{"formula": "Pb4CdS5", "sg": "I4", "xc": "GGA-PBEsol", "remark": "doubtful", "static dielectric constant": 85.2}
{"formula": "F6PdSr", "sg": "Fm-3m", "case": "under biaxial strain of +3% in the (001) plane, other dimensions fixed", "xc": "GGA-PBEsol", "static dielectric constant": 5.7}
{"formula": "Al2O4Zn spinel", "sg": "Fd-3m", "case": "-1% equibiaxial strain in (110)", "xc": "GGA-PBEsol", "static dielectric constant": 8.8, "measured": "unstrained Al2O4Zn (spinel, Fd-3m): static permittivity = 8.5 (ceramic, at microwave frequency)"}
{"formula": "ordered Sc0.4In0.4Ga0.2N", "sg": "R-3m", "xc": "GGA-PBEsol", "static dielectric constant": 43.0}
{"formula": "CaMg2CdO4", "sg": "Cmmm", "case": "-1.5% biaxial strain in the (001) plane", "xc": "r²SCAN", "static dielectric constant": 28.8}
{"formula": "ordered Mg0.25Zn0.75SiAs2", "sg": "P1", "xc": "GGA-PBEsol", "remark": "doubtful", "static dielectric constant": 13.7}
{"formula": "ordered Cu2CdSi0.5Ge0.5S4", "sg": "Pm", "xc": "GGA-PBEsol", "remark": "doubtful", "static dielectric constant": 10.9}
{"formula": "Lu3InS6", "sg": "R3", "xc": "GGA-PBEsol", "static dielectric constant": 18.0}
{"formula": "cubic BaZrO3", "sg": "Pm-3m", "case": "+3% shear strain between [110] and [001]", "xc": "r²SCAN+D3(BJ)-ATM", "static dielectric constant": 52.6, "measured": "unstrained BaZrO3 (Pm-3m): static permittivity = 39"}
{"formula": "AlHfLiPt", "sg": "F-43m", "xc": "GGA-PBEsol", "static dielectric constant": 24.4}
{"formula": "Rb2ScSe4Y", "sg": "P2/m", "xc": "GGA-PBEsol", "static dielectric constant": 14.3}
{"formula": "N3Rb", "sg": "I4/mcm", "case": "lattice fixed to that of CsN3", "xc": "r²SCAN", "static dielectric constant": 8.7}
{"formula": "ordered Mg0.25Cd0.25Zn0.5S", "sg": "Cm", "case": "+1.6% equibiaxial strain in (001)", "xc": "GGA-PBEsol", "static dielectric constant": 8.8}
{"formula": "Bi2Na3SbTe6", "sg": "C2/m", "xc": "r²SCAN", "static dielectric constant": 53.6}
{"formula": "ordered K1.75Na0.25Se", "sg": "P-43m", "xc": "GGA-PBEsol", "static dielectric constant": 7.4}
{"formula": "R-Nb2O5", "xc": "GGA-PBEsol", "static dielectric constant": 24.7, "measured": "Nb2O5 (amorphous): static permittivity = 40"}
{"formula": "Cu2LuO2S2Sc", "sg": "P4mm", "xc": "PBEsol+U+D3(BJ)-ATM", "static dielectric constant": 24.1}
{"formula": "ordered ZnGeP1.5As0.5", "sg": "C2", "xc": "r²SCAN", "static dielectric constant": 12.8}
{"formula": "CuF6GaK2", "sg": "C2/m", "xc": "PBEsol+D3(BJ)", "static dielectric constant": 4.4}
{"formula": "alpha-TeO2", "sg": "P41212", "case": "-2% biaxial strain in the (110) plane", "xc": "GGA-PBEsol", "static dielectric constant": 28.9, "measured": "unstrained TeO2 (P41212): static permittivity = 23.4 (single crystal, 298 K)"}
{"formula": "HfMgO3", "sg": "R-3", "xc": "r²SCAN+D3(BJ)", "static dielectric constant": 13.6}
{"formula": "AuCsH2", "sg": "R-3m", "xc": "GGA-PBEsol", "remark": "doubtful: it relaxed to a cell whose proportions differ from the given one's by over 8%", "static dielectric constant": 6.0}
{"formula": "AlInO6W", "sg": "P312", "xc": "r²SCAN", "static dielectric constant": 28.0}
{"formula": "O3SbSc", "sg": "R3m", "xc": "GGA-PBEsol", "static dielectric constant": 12.8}